Simulation summary

an extra Ga atom in amorphous Ti37Al27C36 (relaxed from the largest voids, mean over sites) was studied in DFT-r2SCAN (remark: a learned potential made the glass), where its magnetic moment of Ga at rest equals 0.0 Bohr magnetons and its separation of the gallium atom from its closest neighbor in the relaxed state equals 2.24 Å.